Computed values

rVV10 gives Na3Y3Se5S (Cm) (remark: doubtful: it includes the strain energy of another functional's geometry) a NaYS<sub>2</sub>–NaYSe<sub>2</sub> mixing energy (R-3m endmembers as reference) of 3.286 meV/atom.